DFT results

rVV10 gives Ge₂SSe in P2₁/m, No. 11 (remark: without LO-TO splitting) a top optical phonon of 283 cm⁻¹.
PBEsol predicts that Sc₂In₃AlN₆ in C2/m, No. 12 (remark: without LO-TO splitting) has a top optical phonon of 606 cm⁻¹.
PBEsol predicts that Hf₂TiC₃ in P3̄m1, No. 164 (remark: without LO-TO splitting) has a top optical phonon of 680 cm⁻¹.
MACE-MPA-0 (machine-learned potential) predicts that Ge₂BiSbTe₅ in Cm, No. 8 (remark: without LO-TO splitting) has a top optical phonon of 156 cm⁻¹.
PBE gives MoCrAl in I4mm, No. 107 (remark: doubtful; without LO-TO splitting) a top optical phonon of 350 cm⁻¹.
PBE+D3(BJ) predicts that Mg₂ClBr₃ in P2/m, No. 10 (remark: without LO-TO splitting) has a top optical phonon of 322 cm⁻¹.
PBE+D3 gives In₂GaSb₃ in Imm2, No. 44 (remark: without LO-TO splitting) a top optical phonon of 224 cm⁻¹.
PET-OMat-S+D3(BJ) (machine-learned potential) gives ZrSnS₄ in P2/m, No. 10 (remark: without LO-TO splitting) a top optical phonon of 333 cm⁻¹.
PET-OMAD-S (machine-learned potential) gives HfZrN in Pmn21 (remark: without LO-TO splitting) a top optical phonon of 534 cm⁻¹.
PBE predicts that Li₃AgCl₃Br in I4mm, No. 107 (remark: without LO-TO splitting) has a top optical phonon of 288 cm⁻¹.
PET-OMat-S (machine-learned potential) gives W₂MoSi₆ in C222, No. 21 (remark: without LO-TO splitting) a top optical phonon of 414 cm⁻¹.
MACE-MPA-0 (machine-learned potential) predicts that Ni₃Bi₄ in C2/m, No. 12 (remark: without LO-TO splitting) has a top optical phonon of 145 cm⁻¹.
PBEsol gives SiCO₄ in C222₁, No. 20 (remark: without LO-TO splitting) a top optical phonon of 1207 cm⁻¹.
PET-OMat-S (machine-learned potential) predicts that MnFeAl₂Sn₂ in P4̄m2, No. 115 (remark: without LO-TO splitting) has a top optical phonon of 303 cm⁻¹.
SevenNet-0 (machine-learned potential) predicts that CdHgSeTe in P3m1 (remark: without LO-TO splitting) has a top optical phonon of 155 cm⁻¹.
PBEsol gives Rb₄HCl₃ in P4/mmm, No. 123 (remark: without LO-TO splitting) a top optical phonon of 534 cm⁻¹.